- CH3CH2CH2CH adsorbed on Rh(100): RPBE//rev-vdW-DF2 (remark: the same calculation in rev-vdW-DF2 missed its lab check) reaction energy of formation from gaseous CH₄ and gaseous H₂ 3.57 eV
- OH(ads) on Ir(111) with an initial acetylacetonate coverage of 1.9 per nm², 1.61 nm² cell, acac: acetylacetonate: rev-vdW-DF2 (remark: this method missed its lab check on clean surfaces) reaction energy of formation from gaseous H₂O and gaseous H₂ 0.02 eV
- Ru(Me-amd)(CO)2 adsorbed on Ru(10-15) precovered with 17.7 Si per nm², 1.69 nm² cell, Me-amd: N,N'-dimethylacetamidinate: optB88-vdW//rev-vdW-DF2 (remark: the same calculation in rev-vdW-DF2 missed its lab check on clean surfaces; the surface itself rearranges; the layer rearranges into a lower form than its reference; the layer is metastable) ΔE_f (vs. Ru(s), CH₄(g), NH₃(g), H₂O(g), H₂(g)) 4.98 eV, shift in adsorption energy vs. the clean surface (positive if weaker) 1.22 eV
- interstitial O in amorphous InGaZnO4, at a site where it rests at charge 0 as a peroxide ion, with O bonded to Ga at 2.00 Å, Zn at 2.28 Å, and O bonded to Ga at 1.93 Å, Zn at 2.14 Å, In at 2.43 Å, Fermi level at the conduction band minimum, against ½O2: DD-PBE0 (remark: a learned potential made the glass; not checked against measurements, and a related check on crystals missed; one site in one model) E^f (q = -2) -2.05 eV
- O_i near the a-HfO₂/a-Al₂O₃ interface, interface 1, 1.7 Å into a-Al₂O₃, charge +2: bonded to 2 Al + 1 Hf, charge -2: bonded to 3 Al, E_F at VBM of a-HfO₂, against gas-phase O₂ molecules: HISS (remark: one site in one model; not checked against measurements) defect formation energy E_f for q = 0 0.77 eV
- C on Si's site near the interface of SiO2 on the polar faces of 4H-SiC, 1.3 Å into the amorphous SiO2 from interface 2, the C face, (000-1), of 4H-SiC against SiO2, at a site bonded to 4 O, Fermi level at the VBM of 4H-SiC, against graphite and Si: r²SCAN (remark: one site in one model; involves a charge that breaks a bond of the interface's own; not checked against measurements) defect formation energy E_f for q = -1 8.46 eV
- Si-terminated CoSi₂(111) with 10.8 H per nm² preadsorbed plus a further adsorbed H atom, 1.12 nm² of surface per periodic cell: optB88-vdW//rev-vdW-DF2 (remark: the same calculation in rev-vdW-DF2 missed its lab check on clean surfaces) formation energy relative to H₂(g) -0.32 eV, shift in adsorption energy vs. the clean surface (positive if weaker) -0.01 eV
- Al(CH3CH(CH2)CH3)2 adsorbed on Al/Cu-terminated θ-CuAl2(101): r2SCAN+rVV10//rev-vdW-DF2 (remark: the same calculation in rev-vdW-DF2 missed its lab check) formation energy E_f with respect to solid aluminum and gaseous CH₄ and H₂ 4.59 eV
- Cl on O's site in amorphous In-Ga-Zn oxide (In:Ga:Zn = 4:2:3), at an O site originally bonded to In at 2.10 Å, In at 2.11 Å, In at 2.18 Å, Fermi level at the conduction band minimum, against ½Cl2 and ½O2: r²SCAN (remark: a learned potential made the glass; not checked against measurements; one site in one model; may include the glass's own relaxation; includes a lasting rearrangement of the glass) E^f (q = +1) 0.72 eV
- O_i near the a-Al₂O₃/a-SiO₂ interface, a-Al₂O₃, 2.0 Å from interface 1, neighbours 1 Al + 1 O at q = +1, 3 Al at q = -2, E_F = VBM of a-Al₂O₃, μ from the O₂ molecule: HISS (remark: one site in one model; not checked against measurements) defect formation energy E_f for q = +1 -0.66 eV
- O_i in a-In-Ga-O (In:Ga = 1:5), site where the defect resides as a peroxide in charge state 0, first O coordinated by Ga (2.00, 2.02 Å), second O by Ga (1.86 Å) and In (2.52 Å), Fermi level at the conduction band minimum, relative to ½O₂: r²SCAN (remark: a learned potential made the glass; not checked against measurements, and a related check on crystals missed; one site in one model; includes a lasting rearrangement of the glass) E^f (q = -2) -1.44 eV
- TaCl adsorbed on Al-terminated Al3Ta(110) precovered with 2.9 I per nm², 1.4 nm² cell: r2SCAN+rVV10//rev-vdW-DF2 (remark: the same calculation in rev-vdW-DF2 missed its lab check on clean surfaces; an adsorbed state may be short-lived) formation energy E_f with respect to solid tantalum and gaseous HCl and H₂ -0.74 eV, shift in adsorption energy vs. the clean surface (positive if weaker) -0.47 eV
- In_i near the a-HfO₂/a-InGaZn₄O₇ interface, 6.0 Å into the amorphous HfO2 from interface 1, bonded to 6 O at charge +3, bonded to 1 Hf + 3 O at charge +1, Fermi level at the VBM of amorphous InGaZn4O7, against tetragonal In: r²SCAN (remark: one site in one model; not checked against measurements) defect formation energy E_f for q = +3 -5.44 eV, defect formation energy E_f for q = +1 0.15 eV
- NH₂ on Mo(321) with 7.2 preadsorbed Cl atoms per nm², 1.11 nm² of surface per periodic cell: rev-vdW-DF2 (remark: this method missed its lab check on clean surfaces) reaction energy of formation from gaseous NH₃ and gaseous H₂ -1.28 eV, shift in adsorption energy vs. the clean surface (positive if weaker) 0.44 eV
- Ru(cyclo[CCHCHCHCHCH]) adsorbed on Ru/Si-terminated CsCl-type RuSi(110) precovered with 14.4 Si per nm², 0.97 nm² of surface per periodic cell: r2SCAN+rVV10//rev-vdW-DF2 (remark: the same calculation in rev-vdW-DF2 missed its lab check on clean surfaces; the surface itself rearranges) formation energy E_f with respect to solid ruthenium and gaseous CH₄ and H₂ 6.61 eV
- SiCl₃ on Si-precovered (5.9 nm⁻²), Si-terminated Mo₃Si(110), 1.35 nm² of surface per periodic cell: optB88-vdW//rev-vdW-DF2 (remark: the same calculation in rev-vdW-DF2 missed its lab check on clean surfaces) formation energy referenced to gas-phase HCl, SiH₄ and H₂ -3.10 eV, shift in adsorption energy vs. the clean surface (positive if weaker) 0.73 eV
- NH₂ on Al-terminated ZrAl₃(110) with the ZrAl₃-type (D0₂₃) structure: optB88-vdW//rev-vdW-DF2 (remark: the same calculation in rev-vdW-DF2 missed its lab check) reaction energy of formation from gaseous NH₃ and gaseous H₂ -1.56 eV
- substitutional aluminum (Al_In) near the interface in an amorphous Al₂O₃-on-In₃GaZn₂O₈ stack, both layers amorphous, 3.1 Å into the amorphous In3GaZn2O8 from interface 1, at a site bonded to 4 O, Fermi level at the VBM of amorphous In3GaZn2O8, against fcc Al and tetragonal In: r²SCAN (remark: one site in one model; includes a wider rearrangement of the stack; not checked against measurements) defect formation energy E_f for q = 0 -3.23 eV
- near-interface O_i at the GaN(0001)/Al₂SiO₅ interface, 0.4 Å into the amorphous Al2SiO5 from interface 2, the N face, (000-1), of GaN against Al2SiO5, bonded to 1 H + 1 N at charge 0, bonded to 2 Al at charge -2, Fermi level at the VBM of GaN, against O2 molecules: r²SCAN (remark: one site in one model; includes a wider rearrangement of the stack; not checked against measurements) defect formation energy E_f for q = -2 0.23 eV
- Hf on Si's site near the interface of Hf0.5Zr0.5O2/SiO2 on Si(001), 1.5 Å into the amorphous SiO2 from interface 2, the first interface of SiO2 with Hf0.5Zr0.5O2, at a site bonded to 4 O, Fermi level at the VBM of Si, against hcp Hf and Si: r²SCAN (remark: one site in one model; not checked against measurements) defect formation energy E_f for q = 0 -1.12 eV
- Al on Hf's site near the interface of amorphous HfO2 on amorphous SiO2, 0.2 Å into the amorphous HfO2 from interface 2, at a site bonded to 7 O, Fermi level at the VBM of amorphous HfO2, against fcc Al and hcp Hf: HISS (remark: one site in one model; not converged with the cell's size; a hybrid's energy for a metal is a doubtful reference; not checked against measurements) defect formation energy E_f for q = 0 4.56 eV, defect formation energy E_f for q = -1 5.73 eV
- S_O substitutional defect near the interface of amorphous HfO₂ on 1L MoS₂, 1.2 Å into the amorphous HfO2 from interface 1, at a site bonded to 3 Hf, Fermi level at the VBM of monolayer MoS2, against orthorhombic S8 and O2 molecules: HSE06+D3(BJ) (remark: one site in one model; includes a wider rearrangement of the stack; not checked against measurements) defect formation energy E_f for q = +5 -2.58 eV, defect formation energy E_f for q = +2 0.18 eV, defect formation energy E_f for q = +1 1.75 eV
- interstitial H near the interface of amorphous HfO2 on amorphous In3GaZn2O8, 6.3 Å into the amorphous In3GaZn2O8 from interface 1, bonded to 1 O at charge +1, bonded to 2 In at charge -1, Fermi level at the VBM of amorphous In3GaZn2O8, against H2 molecules: r²SCAN (remark: one site in one model; its depth differs with its charge; not checked against measurements) defect formation energy E_f for q = +1 -1.80 eV
- In_P near the pseudomorphic In₀.₅Ga₀.₅As/InP(001) heterointerface, 2.1 Å into the InP from interface 1, at a site bonded to 4 In, Fermi level at the VBM of In0.5Ga0.5As, against tetragonal In and black P: HISS (remark: one site in one model; a hybrid's energy for a metal is a doubtful reference; not checked against measurements) defect formation energy E_f for q = +2 2.81 eV, defect formation energy E_f for q = +1 2.73 eV, defect formation energy E_f for q = 0 2.97 eV, defect formation energy E_f for q = -1 3.56 eV, defect formation energy E_f for q = -2 4.60 eV